{"compound": "wurtzite GaN", "space_group": "P63mc", "system": "Ca on Ga's site next to F on N's site, in its lowest form at each charge", "method": "HSE06", "remark": "not checked against measurements", "transition level above valence band (+1/-1) [eV]": 3.13, "pressure coefficient of the transition level's height above the valence band (+1/-1) [meV/GPa]": 1, "pressure coefficient of the transition level's depth below the conduction band (+1/-1) [meV/GPa]": 37}